At the DFT-PBEsol level, TiNbWRu (Pmmm, #47) shows an incompressibility of 237 GPa.
According to DFT-r2SCAN, AuGaTe2 (I-42d, #122) (in the AgGaTe2 lattice) has an average nearest-neighbor distance ⟨dNN⟩ of 2.694 Å and an Au-site bond length averaged over the 4 nearest neighbours of 2.752 Å.
At the vdW-DF3-opt2 level, Mg2LaYPd2Si4 (C222) shows a ΔEf of -0.75 eV atom⁻¹.
According to DFT-r2SCAN, InPS3 (Immm, #71) (remark: doubtful) has a conduction-band effective mass of 0.77 mₑ.